Simulation summary

DFT (PBEsol) predicts that Cu$_2$Ge$_2$Sr [#139] has a formation energy of -0.41 eV per atom. MACE-MPA-0 (machine-learned potential) predicts that Sr$_2$MgWO$_6$ (strontium magnesium tungstate) [#87] has an energy relative to the P4/mbm structure of -154.8 meV/atom. DFT (PBE) predicts that Au5Sn [R32] (-2.25% biaxial strain in the (0001) plane, other dimensions held) has a theoretical band gap of 0.00 eV. In experiments on unstrained Au5Sn (R32), the band gap is 0 eV (a metal, no gap). DFT (PBE) gives wurtzite aluminum antimonide a theoretical smallest direct gap of 1.021 eV. Experimentally, AlSb (F-43m) has a smallest direct gap of 2.2 eV (Gamma-point gap). MACE-MPA-0 (machine-learned potential) gives HgMg$_2$O$_4$Zn [#44] a shear modulus (Hill average) of 48.71 GPa, a Young's modulus (Hill average) of 128.9 GPa, a highest zone-centre vibration of the computed cell of 513.8 cm⁻¹ and an energy relative to the P4mm order with 29% unlike pairs of -3.080 meV/atom. PET-OMAD-S (machine-learned potential) predicts that GaIn$_6$Sb$_7$ [#160] has a volume of 33.8 Å³ per atom. PET-OMat-S (machine-learned potential) gives InB4Sb5 [Cm] a formation energy of 0.42 eV per atom. DFT (PBEsol) gives Li$_4$NbO$_4$ [#87] (at 4 GPa) a density of states within about 0.2 eV of the Fermi level of 0.029 states/eV per atom.